Computed values

Formula & Symmetry & System & Method & Remark & Result \\
\hline
cubic tantalum carbide (100) on rhombohedral antimony telluride (0001) & - & - & r2SCAN+rVV10 & - & shortest distance across 3.09 Å; interface dipole -0.652 eV \\
titanium nitride on a Ga$_{2}$AsP(001) substrate & - & - & r2SCAN with HSE06 band edges & this method failed a lab check: a barrier's change between two contacts on one III–V crystal; this method failed a lab check: a barrier's change between two nitrides or other such compounds on Si or Ge & electron barrier 1.37 eV; hole barrier 0.438 eV \\
AgCdAlTe3 & I-42d & (001) surface & DFT-r2SCAN & - & surface energy 0.34 J/m² \\
trigonal ThCu$_{2}$P$_{2}$(0001) on top of monoclinic hafnium trisulfide (001) & - & - & r2SCAN+rVV10 with HSE06 band edges & - & valence offset (film less substrate) 1.78 eV; conduction offset (film less substrate) 0.190 eV \\
lanthanum monogermanide on a silicon(111) substrate & - & - & r2SCAN with HSE06 band edges & - & electron barrier 0.245 eV; hole barrier 0.874 eV \\
hexagonal vanadium diboride (10$\bar{1}$2) on a monoclinic yttrium tantalate (11$\bar{1}$) substrate, fit 2 & - & - & r2SCAN+rVV10 with HSE06 band edges & this method failed a lab check: a barrier's change between two metals on one substrate & electron barrier 1.55 eV; hole barrier 4.08 eV \\
trigonal SrGeTeO$_{6}$(0001) on hexagonal tungsten diselenide (0001) & - & - & r2SCAN+rVV10 & - & work of separation 0.309 J/m²; shortest distance across 3.15 Å; interface dipole -0.409 eV \\
Fm-3m Al(100) on Fm-3m BaO(100) & - & - & r2SCAN+rVV10 & - & shortest distance across 1.86 Å; interface dipole 3.41 eV \\
bilayer with zirconium nitride chloride on top of titanium nitride bromide & - & - & r2SCAN+rVV10 & - & binding energy 11.6 meV/Å²; spacing 3.38 Å; interface dipole -0.0199 eV \\
Pm-3m ScAl3(100) on P4/mmm TiAlN2(001) [rock salt (100)] & - & - & r2SCAN+rVV10 & - & work of separation 2.95 J/m²; shortest distance across 2.31 Å; contact potential 2.15 eV \\
P6/mmm AlB2(0001) on P63/mmc Os(10-11) & - & - & r2SCAN+rVV10 & - & work of separation 5.68 J/m²; shortest distance across 2.45 Å; contact potential -1.57 eV \\
tetragonal Mn$_{2}$Au(001) on orthorhombic silver thiophosphate (100), fit 2 & - & - & r2SCAN+rVV10 & - & shortest distance across 2.31 Å; interface dipole -1.28 eV \\
orthorhombic strontium zirconate (001) on top of tetragonal AlInAs$_{2}$(112) [zincblende (110)] & - & - & r2SCAN+rVV10 with HSE06 band edges & - & valence offset (film less substrate) -3.60 eV; conduction offset (film less substrate) 0.309 eV \\
hexagonal indium(III) selenide (10$\bar{1}$0) on cubic lithium sulfide (111) & - & - & r2SCAN+rVV10 & - & work of separation 0.386 J/m²; shortest distance across 2.51 Å; interface dipole 2.00 eV \\
α2-Ti$_{3}$Al(0001) on cubic silicon(111) & - & - & r2SCAN+rVV10 & - & shortest distance across 2.46 Å; interface dipole -0.294 eV \\
cubic ZrMo$_{2}$(110) on rhombohedral magnesium titanate (01$\bar{1}$2) & - & - & r2SCAN+rVV10 & this method failed a lab check: work of separation & work of separation 2.27 J/m² \\